First-principles data

Al–Si–La–O glass (18.7 at.% Al, 13.1 at.% Si, 5.6 at.% La and 62.6 at.% O) was studied in r²SCAN (remark: a learned potential made the glass), where its energy of formation (E_form) equals -3.152 eV per atom.
Within r²SCAN, Mg–Si–O glass (20 at.% Mg, 20 at.% Si and 60 at.% O) (remark: a learned potential made the glass) is found to have an energy of formation (E_form) of -2.926 eV per atom.
Within r2SCAN+D3, AsTeSe glass (atomic ratio As:Te:Se = 27:32.1:40.9) (remark: a learned potential made the glass) is found to have an energy of formation (E_form) of 0.0336 eV per atom.
Al–Si–O glass (25.1 at.% Al, 12.4 at.% Si and 62.5 at.% O) was studied in r²SCAN (remark: a learned potential made the glass), where its energy of formation (E_form) equals -3.039 eV per atom.
GaGeAsSe glass (atomic ratio Ga:Ge:As:Se = 14:11.5:24:50.5) was studied in r2SCAN+D3 (remark: a learned potential made the glass), where its energy of formation (E_form) equals -0.227 eV per atom.
Si–Mg–O glass (25.9 at.% Si, 11.1 at.% Mg and 63 at.% O) was studied in r²SCAN (remark: a learned potential made the glass), where its energy of formation (E_form) equals -2.903 eV per atom.
Within r2SCAN+D3, AsTe glass (atomic ratio As:Te = 31:69) (remark: a learned potential made the glass) is found to have an energy of formation (E_form) of 0.111 eV per atom.
Within r2SCAN+D3, GaGeTeSe glass (atomic ratio Ga:Ge:Te:Se = 9:38:19.6:33.4) (remark: a learned potential made the glass) is found to have an energy of formation (E_form) of -0.146 eV per atom.